In3Sc4Te [Cmmm, #65] by GGA-PBEsol -> volume 24 Å³ per atom
SnCdPb2Te4 [R3m, #160], -0.5% uniaxial strain along [0001] by HSE -> volume 32 Å³ per atom